Simulation summary

Cs$_{3}$BaMg$_{2}$F$_{9}$ in P-3m1 was studied in DFT (r2SCAN), where its mean Bader charge (Cs) equals 0.91 e, its mean Bader charge (Ba) equals 1.68 e, its mean Bader charge (Mg) equals 1.80 e and its mean Bader charge (F) equals -0.89 e.
Within r²SCAN+rVV10, CH$_{7}$N$_{9}$ in P2$_{1}$/c is found to have a mean Bader charge (C) of 1.84 e, a mean Bader charge (H) of 0.47 e and a mean Bader charge (N) of -0.57 e.
CuNpO$_{2}$(TeO$_{3}$)$_{2}$ in P-1 was studied in r²SCAN+U+rVV10, where its mean Bader charge (Cu) equals 1.27 e, its mean Bader charge (Np) equals 2.89 e, its mean Bader charge (Te) equals 2.44 e and its mean Bader charge (O) equals -1.13 e.
Ba$_{2}$Sr$_{4}$Pd in P2/m was studied in DFT (r2SCAN), where its mean Bader charge (Ba) equals -0.22 e, its mean Bader charge (Sr) equals 0.68 e and its mean Bader charge (Pd) equals -2.26 e.
Within DFT (r2SCAN), rock-salt ThGe is found to have a mean Bader charge (Th) of 1.76 e and a mean Bader charge (Ge) of -1.76 e.
Within r²SCAN+rVV10, C$_{10}$H$_{8}$Cl$_{2}$N$_{2}$S$_{2}$Sn in C2/c is found to have a mean Bader charge (N) of -1.37 e, a mean Bader charge (H) of 0.09 e, a mean Bader charge (Sn) of 2.04 e, a mean Bader charge (C) of 0.17 e, a mean Bader charge (S) of -0.25 e and a mean Bader charge (Cl) of -0.62 e.
YbTc$_{2}$O$_{8}$ in P-3m1 was studied in r²SCAN+rVV10, where its mean Bader charge (Yb) equals 2.04 e, its mean Bader charge (Tc) equals 2.58 e and its mean Bader charge (O) equals -0.90 e.
Within r²SCAN+rVV10, C10H4AgN2S8 in Pnnm is found to have a mean Bader charge (Ag) of 0.49 e, a mean Bader charge (C) of -0.08 e, a mean Bader charge (N) of -1.45 e, a mean Bader charge (H) of 0.14 e and a mean Bader charge (S) of 0.33 e.